Computed values

| crystal | symmetry | case | functional | remark | γ_surf [J m-2] |
|---|---|---|---|---|---|
| LaPd3Si | P4mm | (110) surface | r2SCAN | - | 1.31 |
| Ti₃Os₄Ge | Im3̄m, cubic | (310) facet | PBEsol | - | 3.25 |
| Ca₂ThMoO₄(AsO₄)(PO₄) | I4₁md, tetragonal | (100) facet | r2SCAN | - | 0.56 |
| AgPt₂O₆ | P4₂/mnm, tetragonal | (101) facet | r2SCAN | - | 1.33 |
| CaAu₃Ga₄ | P4/mmm, tetragonal | (102) facet | r2SCAN+rVV10 | - | 1.05 |
| YBiW₂N₆ | R3, rhombohedral | (022̄1) facet | r2SCAN | - | 1.21 |
| ZrSn₂O₆ | P3̄1m, trigonal | (21̄1̄2) facet | r2SCAN | - | 1.36 |
| Ru₃PtAl₄ | Pmmm, orthorhombic | (010) facet | r2SCAN | - | 2.42 |
| AlAs | P63mc | (10-10) surface | r2SCAN+rVV10 | - | 1.09 |
| ErMgAu | P6̄2m, hexagonal | (101̄0) facet | r2SCAN | - | 1.20 |
| K2PbO2 | P-1 | (01-1) surface | r2SCAN | - | 0.15 |
| Ba₂Ta₂O₇ | Cmcm, orthorhombic | (010) facet | r2SCAN | - | 0.38 |
| Pd₄Al | I4/m, tetragonal | (121) facet | r2SCAN | - | 1.45 |
| Ga₂S₃ | Imm2, orthorhombic | (100) facet | r2SCAN | - | 0.44 |
| LuY₄Co₄Al₃ | Pmc2₁, orthorhombic | (031) facet | r2SCAN | - | 1.26 |
| In₂SnSe | I4̄2d, tetragonal | (001) facet | r2SCAN+rVV10 | - | 0.59 |
| Sc₂Fe₃Al | P6₃/mmc, hexagonal | (202̄3) facet | r2SCAN | - | 1.93 |
| Al₂Te₃ | I4̄2d, tetragonal | (101) facet | r2SCAN | may be polar | 0.19 |
| Ag₂CdSnTe₃S | Cm, monoclinic | (130) facet | r2SCAN+rVV10 | - | 0.43 |
| Be₂ZnH₆ | Ibam, orthorhombic | (110) facet | r2SCAN | - | 0.20 |
| HfNb₂O₆ | P4₂/mnm, tetragonal | (101) facet | r2SCAN | - | 1.13 |
| Be₂SnSiAs₄ | I4̄, tetragonal | (114) facet | r2SCAN | may be polar | 0.98 |
| L21 Pd₂HfAl | - | (331) facet | r2SCAN | - | 1.73 |
| Zn₂₄Be₃S₂₆ | Cm, monoclinic | (311̄) facet | r2SCAN | - | 0.54 |
| Zn₁₂As₇Te₂ | C2/m, monoclinic | (401̄) facet | r2SCAN | - | 0.42 |
| CuMg₅Sn₁₁TaO₃₀ | Cm, monoclinic | (010) facet | r2SCAN | - | 0.91 |
| KSnP | P6₃mc, hexagonal | (101̄1) facet | r2SCAN+rVV10 | may be polar | 0.68 |
| Ta4PtC3 | P63/mmc | (10-12) surface | r2SCAN | - | 2.50 |
| La4Rh7Ga6 | Im-3m | (111) surface | r2SCAN | - | 1.14 |
| Bi11PtTa3MoO28 | P1 | (110) surface | r2SCAN | may be polar | 0.60 |
| ScZrCoAl₃ | P3̄m1, trigonal | (112̄2) facet | r2SCAN | - | 1.80 |
| LiCa₂AsSe | P6₃/mmc, hexagonal | (112̄1) facet | r2SCAN+rVV10 | - | 0.96 |